{"compound": "CuCdGaS3", "space_group": "Cm", "method": "HSE", "remark": "doubtful", "directionally averaged hole effective mass (harmonic mean) [m_e]": 0.487}
{"compound": "Li2HgSiS3Te", "space_group": "Cm", "method": "r²SCAN", "directionally averaged hole effective mass (harmonic mean) [m_e]": 1.020}
{"compound": "ordered AgZnInTe0.5Se2.5", "space_group": "P1", "method": "r2SCAN+D4+SOC", "remark": "doubtful", "directionally averaged hole effective mass (harmonic mean) [m_e]": 0.162}
{"compound": "KNaLiP", "space_group": "R3m", "method": "DFT-LDA", "remark": "doubtful: the gap is so narrow that the bands may be inverted", "directionally averaged hole effective mass (harmonic mean) [m_e]": 0.719}
{"compound": "KGeF3", "space_group": "P21/m", "method": "GGA-PBEsol", "remark": "doubtful: two programs disagree under PBEsol", "directionally averaged hole effective mass (harmonic mean) [m_e]": 1.599}
{"compound": "AgGaP2Se2S4", "space_group": "P1", "method": "r2SCAN+D3(BJ)", "remark": "doubtful", "directionally averaged hole effective mass (harmonic mean) [m_e]": 0.802}
{"compound": "HfSn4S6Se4", "space_group": "P3m1", "method": "rVV10", "directionally averaged hole effective mass (harmonic mean) [m_e]": 0.274, "G_H [GPa]": 20.17, "E_VRH [GPa]": 50.99, "c11 [GPa]": 109.1, "c12 [GPa]": 30.43}
{"compound": "TiAs2O6F2", "space_group": "P-3m1", "method": "GAM", "remark": "doubtful", "directionally averaged hole effective mass (harmonic mean) [m_e]": 2.178}
{"compound": "Ga5N2PAs2", "space_group": "Cm", "method": "r2SCAN+SOC", "directionally averaged hole effective mass (harmonic mean) [m_e]": 0.127}
{"compound": "RbK3I4Br2Cl2", "space_group": "P1", "method": "GGA-PBEsol", "remark": "doubtful", "directionally averaged hole effective mass (harmonic mean) [m_e]": 1.952}
{"compound": "Na2SrSbH", "space_group": "P4/mmm", "method": "vdW-DF2", "directionally averaged hole effective mass (harmonic mean) [m_e]": 0.283}
{"compound": "ordered BeSe0.4Te0.6", "space_group": "I-4m2", "method": "MS2", "directionally averaged hole effective mass (harmonic mean) [m_e]": 0.359}
{"compound": "Ca4PAsO", "space_group": "I4mm", "method": "mBEEF", "remark": "doubtful: the result may have an error that comes from the set-up or the analysis", "directionally averaged hole effective mass (harmonic mean) [m_e]": 0.472}
{"compound": "AgCdVSO3", "space_group": "P1", "method": "GGA-PBEsol", "directionally averaged hole effective mass (harmonic mean) [m_e]": 1.484}
{"compound": "InGa2B2P5", "space_group": "R3m", "method": "r²SCAN", "directionally averaged hole effective mass (harmonic mean) [m_e]": 0.328}
{"compound": "CsLuO2", "space_group": "P6_3/mmc", "method": "DFT-LDA", "directionally averaged hole effective mass (harmonic mean) [m_e]": 1.116}
{"compound": "Al3N2P", "space_group": "P31m", "method": "r²SCAN", "directionally averaged hole effective mass (harmonic mean) [m_e]": 0.615}
{"compound": "LiCuGa2Se2S2", "space_group": "C2", "method": "rev-vdW-DF2", "directionally averaged hole effective mass (harmonic mean) [m_e]": 0.416, "maximum zone-centre phonon frequency ω_max of the modelled cell [1/cm]": 403.0, "energy relative to the composition-weighted average of LiCuGa2Se4 and LiCuGa2S4 in their I-4 forms [meV atom⁻¹]": 5.592}
{"compound": "TiSiC2", "space_group": "R3m", "method": "r²SCAN", "directionally averaged hole effective mass (harmonic mean) [m_e]": 1.366}
{"compound": "Ca2LaAgF8", "space_group": "I4/mmm", "method": "r2SCAN+D4", "remark": "doubtful", "directionally averaged hole effective mass (harmonic mean) [m_e]": 7.528}
{"compound": "ordered In0.25Ga0.5Al0.25Sb", "space_group": "P3m1", "method": "r²SCAN", "remark": "doubtful: the gap is so narrow that the bands may be inverted", "directionally averaged hole effective mass (harmonic mean) [m_e]": 0.077}
{"compound": "Sr2SnSe3", "space_group": "P-3m1", "method": "MS0", "directionally averaged hole effective mass (harmonic mean) [m_e]": 0.545}
{"compound": "ordered YSc0.5In0.5N2", "space_group": "Pmm2", "method": "GGA-PBEsol", "directionally averaged hole effective mass (harmonic mean) [m_e]": 0.418, "G_H [GPa]": 107.1, "E_VRH [GPa]": 268.2, "ν_VRH": 0.252, "longitudinal sound speed in the polycrystalline material [km/s]": 7.192}
{"compound": "Na2AgPO4", "space_group": "I-42m", "method": "r²SCAN", "directionally averaged hole effective mass (harmonic mean) [m_e]": 1.712}